DFT results

According to DFT (PBEsol), MgV2O5 (Cmcm) (at 9 GPa) (remark: doubtful) has a mean electron effective mass of 1.32 m_e. At the DFT (r2SCAN) level, Pb2Mg5S4Se3 (R3m, No. 160) (lattice parameters set to Hg2Mg5S4Se3 values) shows a mean electron effective mass of 0.88 m_e. According to DFT (r2SCAN), defect chalcopyrite mercury gallium selenide (I-4, No. 82) (+3% axial strain along [001] at fixed cross-section) has a mean electron effective mass of 0.14 m_e. At the DFT (r2SCAN) level, PbHgSe2 (P3m1) shows a mean electron effective mass of 0.15 m_e. At the HSE06+D3 level, YGaO3 (P4mm) shows a mean electron effective mass of 0.36 m_e. At the MGGAC level, Cd2HgSe2Te (P3m1, No. 156) shows a mean electron effective mass of 0.11 m_e. At the GFN1-xTB (tight binding) level, WSSe (P-6m2, No. 187) ((0001) biaxial strain, ε = +0.5%) (remark: doubtful: it relaxed to a cell whose proportions differ from the given one's by over 8%) shows a mean electron effective mass of 0.57 m_e. At the DFT (r2SCAN) level, SrCu2O2 (I4_1/amd, No. 141) ((001) biaxial strain, ε = +1%) shows a mean electron effective mass of 1.30 m_e. According to DFT (PBEsol), FeSbSe (P2_1/c, No. 14) ((001) in-plane biaxial strain of +2.4%, no out-of-plane cell relaxation) has a mean electron effective mass of 0.79 m_e. According to HSE06+D3, C3H9ClSi (P2_1/m, No. 11) (P = 1.5 GPa) has a mean electron effective mass of 0.56 m_e. According to rVV10, C6H8Cl2N2Pd (P2/c, No. 13) ((010) in-plane biaxial strain of +2%, no out-of-plane cell relaxation) has a mean electron effective mass of 1.70 m_e. According to N12, RbKTe5 (Cm) (remark: doubtful: the gap is so narrow that the bands may be inverted) has a mean electron effective mass of 0.17 m_e. According to r2SCAN+SOC, NaK3ZrSe2S2 (Cmm2, No. 35) has a mean electron effective mass of 0.79 m_e. According to DFT (PBEsol), orthorhombic BaCu2Se2 ((001) biaxial strain, ε = -1.5%) has a mean electron effective mass of 0.16 m_e. At the DFT (r2SCAN) level, Na4K2I5Cl (C2/m, No. 12) (+1.2% shear deformation between [010] and [001]) shows a mean electron effective mass of 0.33 m_e. At the DFT (r2SCAN) level, InGa5Al2As8 (C2, No. 5) (P = 3 GPa) shows a mean electron effective mass of 0.11 m_e. According to DFT (PBEsol), Ba2Bi2O5 (Ima2) has a mean electron effective mass of 0.65 m_e. At the DFT-LDA level, Sn3Ge3Cl16 (P1, No. 1) (uniaxially strained by +1.5% along [100]) shows a mean electron effective mass of 1.41 m_e. According to r2SCAN+rVV10, C4H6N6Se3 (C2/c, No. 15) (remark: doubtful) has a mean electron effective mass of 5.87 m_e. At the SCAN+rVV10 level, NaBe4P3 (R-3m, No. 166) shows a mean electron effective mass of 0.34 m_e. At the DFT-LDA level, InScN2 (P-3m1, No. 164) shows a mean electron effective mass of 0.19 m_e. At the rMS-RPBEl level, PbInAlF6 (P312) (remark: doubtful: it relaxed to a cell whose proportions differ from the given one's by over 8%) shows a mean electron effective mass of 1.97 m_e. According to DFT (PBEsol), ThZrTiO6 (Cm, No. 8) (+1.6% axial strain along [100] at fixed cross-section) (remark: doubtful) has a mean electron effective mass of 3.58 m_e. At the DFT-LDA level, LiSb3O8 (C2/m, No. 12) shows a mean electron effective mass of 0.29 m_e. At the DFT (PBEsol) level, Cs3TeO3F3 (R3, No. 146) shows a mean electron effective mass of 0.66 m_e. According to DFT (r2SCAN), germanium-III ((001) biaxial strain, ε = -0.5%) has a mean electron effective mass of 0.10 m_e. Experimentally, unstrained Ge (Fd-3m) has an electron mass of 1.64 m_e (heavy electrons (larger of two masses)). At the HSE06+D3(BJ) level, C16H6S6 (C2/c) (at 0.5 GPa) shows a mean electron effective mass of 2.70 m_e. At the sX-LDA level, Ba2ZnO3 (P-3m1) shows a mean electron effective mass of 0.63 m_e. According to hybrid DFT (HSE06), SrCdS2O8 (R-3) has a mean electron effective mass of 0.58 m_e. According to v2-sregTM, beta-lead(II) oxide (P = 3 GPa) has a mean electron effective mass of 0.28 m_e. At the BLYP level, Ca2VO4 (Pbam, No. 55) (FM state) (remark: doubtful) shows a mean electron effective mass of 4.34 m_e. According to vdW-DF3-opt1, Cs3PO2S2 (Imm2) has a mean electron effective mass of 0.41 m_e.